According to r2SCAN, Co8La3P8Sr in P4/mmm has a product of resistivity and electron mean free path along the least favourable axis of 30.5 ×10⁻¹⁶ Ω m² and a transport spin polarization P_t of 23 %.
According to r2SCAN, Ga2Hf in Imma has a product of resistivity and electron mean free path along the least favourable axis of 37.0 ×10⁻¹⁶ Ω m².
At the r2SCAN level, Sc5Ni2 in C2/c shows a product of resistivity and electron mean free path along the least favourable axis of 30.9 ×10⁻¹⁶ Ω m².
At the r2SCAN level, Al2MgPd9 in P4/mmm shows a product of resistivity and electron mean free path along the least favourable axis of 10.8 ×10⁻¹⁶ Ω m².
At the r2SCAN level, IrMg2Y in Pnma shows a product of resistivity and electron mean free path along the least favourable axis of 28.5 ×10⁻¹⁶ Ω m².
According to r2SCAN, HfTi3Pd12 in P4/mmm has a product of resistivity and electron mean free path along the least favourable axis of 58.0 ×10⁻¹⁶ Ω m².
At the r2SCAN level, GaLa4Pd3 in Pmm2 shows a product of resistivity and electron mean free path along the least favourable axis of 39.9 ×10⁻¹⁶ Ω m².
According to r2SCAN, AgLaNiP2 in P4/nmm has a product of resistivity and electron mean free path along the least favourable axis of 31.5 ×10⁻¹⁶ Ω m².
At the r2SCAN level, CeLaO2Os2P2 in P4mm shows a product of resistivity and electron mean free path along the least favourable axis of 591 ×10⁻¹⁶ Ω m².
At the r2SCAN level, Ga5Sr6 in Immm shows a product of resistivity and electron mean free path along the least favourable axis of 62.9 ×10⁻¹⁶ Ω m² and a transport spin polarization P_t of -59 %.
According to r2SCAN, Nb5Ga2Ge in I4/mcm has a product of resistivity and electron mean free path along the least favourable axis of 24.1 ×10⁻¹⁶ Ω m².
According to r2SCAN, Ni3Sc2Sr in P4/mmm has a product of resistivity and electron mean free path along the least favourable axis of 13.7 ×10⁻¹⁶ Ω m².